First-principles data

Ga4Al4As6BiSb (space group Pm)
functional: GGA-PBEsol
computed Eg: 0.00 eV

C12H8AgN5Se3 (space group C2)
functional: HSEsol
computed Eg: 1.23 eV

B6O (space group R-3m)
functional: r2SCAN0
computed Eg: 3.58 eV

CaAgTeBr (space group R-3m)
functional: B3PW91
computed Eg: 2.98 eV